Computed values

formula	space group	case	theory	surface formation energy [J m⁻²]
Ge1 Ni1 Ti1	Pnma, No. 62	(100)-oriented surface, 12.3 Å thick film	DFT-PBEsol	2.53
Ga2NP	P3m1	(11-20) surface, 5.3 Å film	DFT-PBEsol	0.69